DFT results

K2BaSi4 (space group Ima2) | DFT-PBE | d$_{max}$ from Si to its first coordination shell: 2.466 Å
Ni$_2$GeSi (space group P2$_1$/m), under uniaxial strain of +1% in the [010] direction | DFT-PBE | d$_{max}$ from Si to its first coordination shell: 2.418 Å | mean transverse strain ε$_{trans}$: -0.405 %
Ti$_8$Si$_7$Ge (space group P2/m), under uniaxial strain of -1.2% in the [100] direction | DFT-PBE | d$_{max}$ from Si to its first coordination shell: 2.854 Å | mean transverse strain ε$_{trans}$: 0.370 %
SiGeO$_4$ (space group P2$_1$), +1.5% (001) biaxial strain | DFT-PBE | d$_{max}$ from Si to its first coordination shell: 1.639 Å | strain perpendicular to the (001) plane: -0.691 %
MoGeSi (space group Cmmm) | DFT-PBE | d$_{max}$ from Si to its first coordination shell: 2.741 Å
Pt$_2$SiGe (space group Pmc2$_1$), under uniaxial strain of -0.75% in the [100] direction | DFT-PBE | d$_{max}$ from Si to its first coordination shell: 2.985 Å | mean transverse strain ε$_{trans}$: 0.282 %
GeSi$_3$ (space group P2/m), under uniaxial strain of +0.5% in the [100] direction | DFT-PBE | d$_{max}$ from Si to its first coordination shell: 2.447 Å | mean transverse strain ε$_{trans}$: -0.067 %
Ge3Si5 (space group Amm2) | DFT (LDA) | d$_{max}$ from Si to its first coordination shell: 2.388 Å
SiSn (space group Cm), under uniaxial strain of -2% in the [010] direction | DFT-PBEsol | d$_{max}$ from Si to its first coordination shell: 2.600 Å | mean transverse strain ε$_{trans}$: 0.500 %
Mg$_4$SnGeSi$_2$O$_{12}$ (space group P1), +2% (100) biaxial strain | DFT-PBEsol | d$_{max}$ from Si to its first coordination shell: 1.675 Å | strain perpendicular to the (100) plane: -1.518 %
GeSi$_2$N$_4$ (space group Pm), under uniaxial strain of +1% in the [010] direction | DFT (LDA) | d$_{max}$ from Si to its first coordination shell: 1.774 Å | mean transverse strain ε$_{trans}$: -0.201 %
SnSiO$_4$ (space group Cc), under uniaxial strain of +2.4% in the [010] direction | DFT-r2SCAN | d$_{max}$ from Si to its first coordination shell: 1.640 Å | mean transverse strain ε$_{trans}$: 0.143 %
HfMoSi (space group Pnma) | DFT-PBEsol | d$_{max}$ from Si to its first coordination shell: 2.879 Å
GeSi$_2$O$_6$ (space group C2), under uniaxial strain of -0.8% in the [001] direction | DFT-PBEsol | d$_{max}$ from Si to its first coordination shell: 1.641 Å | mean transverse strain ε$_{trans}$: 0.188 %
Sn$_3$Ge$_3$Si$_2$ (space group Pmm2), under uniaxial strain of +2% in the [010] direction | DFT-PBEsol | d$_{max}$ from Si to its first coordination shell: 2.609 Å | mean transverse strain ε$_{trans}$: -0.468 %
FeB-type TiSi (space group Pnma), under uniaxial strain of +1% in the [100] direction | DFT-PBE | d$_{max}$ from Si to its first coordination shell: 2.784 Å | mean transverse strain ε$_{trans}$: -0.259 %
RuCo2PdSi8 (space group Pmmm), at 8 GPa | DFT-PBEsol | d$_{max}$ from Si to its first coordination shell: 2.654 Å | relative volume variation: -4.210 %
SnGeSi$_2$O$_8$ (space group C2), under uniaxial strain of -1.6% in the [100] direction | DFT-r2SCAN | d$_{max}$ from Si to its first coordination shell: 1.628 Å
GeSi$_{11}$ (space group Cm), -0.8% (001) biaxial strain | DFT-r2SCAN | d$_{max}$ from Si to its first coordination shell: 2.395 Å | strain perpendicular to the (001) plane: 0.484 %
ScNbSi$_2$ (space group Pmc2$_1$) | DFT-PBE | d$_{max}$ from Si to its first coordination shell: 2.849 Å
YScSi$_2$O$_7$ (space group C2), -2% (001) biaxial strain | DFT-PBE | d$_{max}$ from Si to its first coordination shell: 1.646 Å | strain perpendicular to the (001) plane: 2.091 %
SnSi$_2$O$_6$ (space group C2), -0.8% (001) biaxial strain | DFT-PBEsol | d$_{max}$ from Si to its first coordination shell: 1.639 Å | strain perpendicular to the (001) plane: 0.338 %
ZrTi$_3$Si$_4$ (space group Pm), -1% (001) biaxial strain | DFT-PBE | d$_{max}$ from Si to its first coordination shell: 2.874 Å | strain perpendicular to the (001) plane: 0.887 %
Sn$_3$Ge$_2$Si (space group Cm), under uniaxial strain of -1.2% in the [100] direction | DFT-r2SCAN | d$_{max}$ from Si to its first coordination shell: 2.611 Å | mean transverse strain ε$_{trans}$: 0.232 %
SiGe (space group C2/m), +1.5% (100) biaxial strain | DFT-PBE | d$_{max}$ from Si to its first coordination shell: 2.454 Å | strain perpendicular to the (100) plane: -0.608 %
Zr$_2$TaNbSi$_4$ (space group P2/m), -1% (100) biaxial strain | DFT-r2SCAN | d$_{max}$ from Si to its first coordination shell: 2.677 Å | strain perpendicular to the (100) plane: 1.259 %
Ti$_3$Pd$_4$NiSi$_8$ (space group Pm), under uniaxial strain of -1.5% in the [100] direction | DFT-PBE | d$_{max}$ from Si to its first coordination shell: 3.032 Å | mean transverse strain ε$_{trans}$: 0.607 %
TaWGe2Si2 (space group C2/m), +1% biaxial strain in the (010) plane | DFT-PBEsol | d$_{max}$ from Si to its first coordination shell: 2.761 Å | strain perpendicular to the (010) plane: -0.809 %
Ca3SiSe (space group Imma), -2% biaxial strain in the (001) plane | DFT-r2SCAN | d$_{max}$ from Si to its first coordination shell: 3.023 Å | strain perpendicular to the (001) plane: 1.760 %
Pt$_3$PdGeSi$_3$ (space group Pm), +1.5% (100) biaxial strain | DFT-r2SCAN | d$_{max}$ from Si to its first coordination shell: 2.929 Å | strain perpendicular to the (100) plane: -1.396 %
GeSiCSn (space group Pm), -0.5% biaxial strain in the (010) plane | DFT-PBEsol | d$_{max}$ from Si to its first coordination shell: 1.879 Å | strain perpendicular to the (010) plane: 0.301 %
SnSi$_5$C$_6$ (space group Cm), +2.4% (001) biaxial strain | DFT-PBEsol | d$_{max}$ from Si to its first coordination shell: 1.994 Å | strain perpendicular to the (001) plane: -1.667 %